Simulation summary

formula	symmetry	system	theory	remark	result
CoNi3Si4	R3	+2% biaxial strain in the (0001) plane	DFT (PBE)	-	volume 11.5 Å³/atom
WCrN	P4/nmm	-	rSCAN	doubtful: it includes the strain energy of another functional's geometry	formation energy -0.17 eV/atom
Pb2ZrSnO6	P4/mmm	-	CHGNet 0.3.0 (machine-learned potential)	-	volume 14.5 Å³/atom
BiSb5Se6	P3m1	-	MACE-MPA-0+D3(BJ) (machine-learned potential)	-	volume 27.2 Å³/atom